DFT results

r²SCAN run on tetragonal NiPt6In (P4/mmm), -1% isotropic strain within the (100) plane finished: volume = 15 Å³ per atom
HISS run on triclinic AlAsSSe3 (P1) finished: volume = 27 Å³ per atom
MACE-MPA-0 (machine-learned potential) run on tetragonal URh5Al2 (I4/mmm) finished: volume = 15 Å³ per atom
r²SCAN run on orthorhombic TiTaGe2Si2 (F222) finished: volume = 15 Å³ per atom